formula & system & functional & remark & electronic adsorption energy ΔE_ads, exothermic negative [eV] \\
\hline
H2S adsorbate on a fluorinated wurtzite-type ZnO(10-10) slab, 11.9 F atoms/nm² & adsorbed as the whole molecule, 0.75 per square nanometre & RPA+rSE@PBEsol//r2SCAN+rVV10 & not checked against measurements; the surface is metastable, as it has a lower form; a bond of the surface opens & -0.72 \\